K2Co3V2O8(OH)2 in C2/m by r²SCAN+U shifted to the HSE06 gap → onset of direct absorption at 1 per μm 3.95 eV, calculated onset above band gap 0.08 eV, onset of direct absorption at 10 per μm 4.09 eV, direct absorption at 589 nm 0.00 per μm, efficiency of an ideal solar cell 0.5 μm thick by direct absorption 0.0 %